First-principles data

CuGePS (space group No. 160) by PET-OMAD-S (machine-learned potential) => lowest optical phonon at the zone centre (negative if imaginary) 66.37 cm⁻¹
ScAg3As2O8 (space group No. 12), under 6 GPa by r²SCAN => calculated smallest direct gap 1.655 eV
lunar caustic (AgNO3) (space group No. 167), sheared by +1.5% between the [0001] and [11-20] axes by HSE => calculated band gap 3.36 eV
ordered Mg0.5Hg0.5O (space group No. 166) by r²SCAN (remark: doubtful) => electron effective mass 0.48 electron masses
Hf2TiSnC4 (space group No. 156) by PET-MAD-S 1.6 (machine-learned potential) => formation energy -0.17 eV per atom
Ni3AgN (space group No. 221), under biaxial strain of +3% in the (001) plane, other dimensions fixed by r2SCAN+rVV10 => density of states within about 0.2 eV of the Fermi level 0.738 states/eV per atom, spin polarisation near the Fermi level -58.40 %, largest spin moment on one atom 0.449 μB
BaTiN2 (space group No. 129) by TASK => hole mass (harmonic mean over directions) 0.847 m_e
CuCdScS3 (space group No. 8) by SevenNet-l3i5 (machine-learned potential) => formation energy -0.94 eV per atom
AuAl (space group No. 191) by MACE-MPA-0 (machine-learned potential) => volume 19.7 Å³ per atom
Ba2OsBiO6 (space group R-3) by mBEEF (remark: not the ground state) => hole mass (harmonic mean over directions) 2.188 m_e, largest spin moment on one atom 2.099 μB
RbCa2Cl5 (space group No. 71), under 4.5 GPa by r²SCAN => volume 24.1 Å³ per atom
Ta2Tl (space group No. 139) by GGA-PBEsol => lowest optical phonon at the zone centre (negative if imaginary) 113.3 cm⁻¹
Rh5Sn3 (space group No. 65) by HISS => calculated band gap 0.00 eV
Zr2FeRh (space group No. 65) by r²SCAN => magnetic moment 0.20 μB per atom
Mo2SSe2Te (space group No. 156) by LDA (remark: without LO-TO splitting) => highest zone-center phonon 370 cm⁻¹
GaAlB3N5 (space group No. 160) by GGA-PBEsol => static dielectric constant 9.7
Pd7Cd (space group No. 225) by PET-MAD-S 1.6 (machine-learned potential) => longitudinal speed of sound in a polycrystal 4.334 km/s, transverse speed of sound in a polycrystal 1.953 km/s, elastic Debye temperature 263.9 K
B5P2AsBi2 (space group C2), at 20 GPa by PBEsol+D3(BJ) => calculated smallest direct gap 1.380 eV
YNi2Si2 (space group I4/mmm) by r²SCAN (remark: without LO-TO splitting) => highest zone-center phonon 387 cm⁻¹
PtBiTe (space group No. 31) by mBEEF => volume 25.5 Å³ per atom
Cs2TeN2 (space group R-3m) by SCAN => calculated smallest direct gap 1.592 eV
Cu3AuI4 (space group No. 215) by GGA-PBEsol => volume 27.7 Å³ per atom
Ca2PdRh (space group No. 225), lattice fixed to that of Ca2PdAu by PBEsol+DMFT => largest lasting moment of a d shell in the paramagnet 0.031 μB, largest instantaneous moment of a d shell 0.910 μB, mass enhancement of the quasiparticles 1.047
Li2HgSe (space group No. 225) by HSE => formation energy -0.75 eV per atom